formula, symmetry, case, functional, result
Al2Ga3Ni2Pd11, "C2/m, #12", -, DFT-PBE, largest local magnetic moment (spin contribution) 0.000 Bohr magnetons
ordered Sn0.5Ge0.5, "R3m, #160", "+1.5% (0001) biaxial strain, out-of-plane dimension fixed", DFT-PBEsol, "D(E) averaged from about 0.2 eV below to about 0.2 eV above EF 0.130 states/eV per atom; strain energy 4.250 meV/atom; average in-plane normal stress (+ tensile, − compressive) 1.647 GPa"